SOGGA11 predicts that ordered Ge₀.₈Sn₀.₂S₀.₂Se₀.₈ (space group No. 160) has a calculated band gap of 0.00 eV. DFT (r2SCAN) predicts that RhTi₂ (space group No. 139) (biaxially strained by +1% in the (100) plane) has a density of states within about 0.2 eV of the Fermi level of 0.448 states/eV per atom, a mean Fermi velocity of 4.228 10⁵ m/s, an energy relative to the unstrained cell of 3.071 meV/atom and a mean in-plane stress, positive in tension of 3.113 GPa. vdW-DF-cx predicts that In₂AlPd₉ (space group No. 71) has a density of states within about 0.4 eV of the Fermi level of 0.493 states/eV per atom. BEEF-vdW gives NbZrSnSe6 (space group R3) a volume of 28.2 Å³/atom. AM05 gives SrSbAsO₆ (space group No. 149) a formation energy of -1.78 eV/atom. DFT-PBEsol predicts that AlNiTi₄ (space group No. 97) has a resistivity times mean free path, ρλ (in the basal plane) of 21.07 10⁻¹⁶ Ω m², a resistivity times mean free path, ρλ (along c) of 9.298 10⁻¹⁶ Ω m², a Poisson's ratio (Hill average) of 0.434, a longitudinal speed of sound in a polycrystal of 5.582 km/s, a transverse speed of sound in a polycrystal of 1.901 km/s and an elastic Debye temperature of 258.1 K. DFT (LDA) predicts that Sr3CaCl8 (space group I4/mmm) has a formation energy of -2.88 eV/atom. DFT (r2SCAN) predicts that HfAuAl (space group P63/mmc) (on the lattice of NbAuAl) has a density of states within about 0.2 eV of the Fermi level of 0.693 states/eV per atom. SOGGA11 gives molybdenum diphosphide (MoP₂) (space group No. 36) ([001], [010] shear strain component = +4.5%) a density of states within about 0.2 eV of the Fermi level of 0.175 states/eV per atom, an energy relative to the unstrained cell of 13.78 meV/atom and a shear stress of 6.618 GPa. r2SCAN+rVV10 gives MoSSe (space group No. 11) a density of 5.812 g/cm³, a mean distance to the nearest neighbour of 2.449 Å, a lattice constant a of 5.905 Å, a lattice constant b of 3.229 Å, a lattice constant c of 6.203 Å and a β of the conventional cell of 90.47 °. PBEsol+SOC gives ordered GdCuGe₀.₅Sn₀.₅ (space group No. 187) a net magnetic moment of 2.34 μB/atom. r2SCAN-L predicts that Mo₉W₂Nb (space group No. 71) (remark: doubtful: it includes the strain energy of another functional's geometry) has an energy of mixing from NbMo3 and WMo3 in the Immm structure of -4.387 meV/atom. WC gives lithium metatitanate (Li₂TiO₃) (space group No. 65) a hole mass (harmonic mean over directions) of 1.387 m_e. PBEsol+DMFT predicts that PtNiF₆ (space group No. 148) (biaxially strained by +1.5% in the (10-10) plane) has a calculated band gap of 2.85 eV. rev-vdW-DF2 gives Al₂AuNb (space group No. 123) (remark: without LO-TO splitting) a highest zone-center phonon frequency of 280 cm-1. PET-OMat-S (machine-learned potential) gives Au2ZnSiS2Te2 (space group C2) a volume of 27.2 Å³/atom. PBEsol+D3(BJ) predicts that PbMg4Te3Se2 (space group C2/m) (remark: doubtful: it includes the strain energy of another functional's geometry) has a formation energy of -0.85 eV/atom. hybrid DFT (HSE06) predicts that ordered YSc₀.₅Ga₀.₅N₂ (space group No. 47) has a calculated band gap of 1.53 eV. hybrid DFT (HSE06) gives Sc₂YLi₃S₃Te₃ (space group No. 157) a calculated smallest direct gap of 2.529 eV. DFT (LDA) gives Sc3Zn2Ga (space group P-3m1) (+1.6% biaxial strain in the (0001) plane) a density of states within about 0.2 eV of the Fermi level of 0.848 states/eV per atom. hybrid DFT (HSE06) gives ZrSi₂C₃ (space group No. 44) a volume of 12.1 Å³/atom. DFT (r2SCAN) predicts that CdSr₂BaTe₄ (space group No. 10) (remark: doubtful) has a mean electron effective mass of 0.16 m_e. PET-MAD-S 1.6 (machine-learned potential) predicts that Ga₅ZnZr₂ (space group No. 65) has a bulk modulus of 100 GPa. HSE06+D3(BJ) gives ordered Ga₀.₅Al₀.₅Se₀.₅S₀.₅ (space group No. 156) (-3% biaxial strain in (0001), no Poisson relaxation) a calculated band gap of 2.02 eV. PET-OMAD-S (machine-learned potential) gives ordered LiBa₀.₇₅Sr₀.₂₅P (space group No. 12) a formation energy of -0.94 eV/atom. HSEsol gives rutile tin(IV) oxide ([001], [110] shear strain component = +4.5%) a calculated smallest direct gap of 2.655 eV. As measured, unstrained SnO2 (rutile, P42/mnm) has a band gap of 3.6 eV (direct, low temperature). DFT (r2SCAN) predicts that MgVO2 (space group C2/m) (+2% uniaxial strain along [100]) has a volume of 9.7 Å³/atom. hybrid DFT (HSE06) gives ZrMoSi (space group Fmmm) a volume of 16.1 Å³/atom. PET-OMAD-S (machine-learned potential) gives Cs2MgPbTe4 (space group I-42m) a lowest optical phonon at the zone centre (negative if imaginary) of 29.59 cm⁻¹. HSE12s+SOC predicts that I₂Br (space group No. 5) (+3% uniaxial deformation along [010]) has a calculated band gap of 1.89 eV. DFT (r2SCAN) gives MoV2C2 (space group R-3m) a density of 6.875 g/cm³, a mean distance to the nearest neighbour of 2.034 Å, a lattice constant a of 2.987 Å, a lattice constant c of 20.81 Å and a mean distance from the Mo site to its 6 nearest neighbours of 2.190 Å. DFT-PBEsol predicts that ordered Mg₀.₅Hg₀.₅Se₀.₇₅Te₀.₂₅ (space group No. 156) has a shear modulus (Hill average) of 13.10 GPa, a Young's modulus (Hill average) of 35.86 GPa, an elastic constant C11 of 64.18 GPa, an elastic constant C12 of 39.73 GPa, an elastic constant C13 of 32.30 GPa and an elastic constant C33 of 72.34 GPa.